DFT results

RbBa2TaO5 (#140) | r²SCAN | calculated band-gap energy: 2.5 eV
LuCuOSe (#129) | HSE06 | calculated band-gap energy: 2.3 eV